At the transition-state theory on HSE06-D3(BJ)//r2SCAN+rVV10 level, the reaction O-H* + O-In(OH)2* → (O)2In(OH)* + H2O (condensation; following O-H* + InMe3 → O-InMe2* + CH4 and then O-InMe2* + H2O → O-InMe(OH)* + CH4 and then O-InMe(OH)* + H2O → O-In(OH)2* + CH4; the grafted In is bonded to one O and one OH of the surface) on a-SiO2 surface with an areal OH density of 4.1 × 10¹⁴ cm⁻² (simulation box cross-sectional area: 1.45 nm2) (remark: not checked against measurements; one patch of a glass that a learned potential made; the products lie above the transition state) shows a log10 of the rate constant of crossing the barrier in s⁻¹ (100 °C) of 11.7, a log10 of the rate constant of crossing the barrier in s⁻¹ (200 °C) of 11.9, a log10 of the rate constant of crossing the barrier in s⁻¹ (300 °C) of 12.0 and a log10 of the rate constant of crossing the barrier in s⁻¹ (400 °C) of 12.2.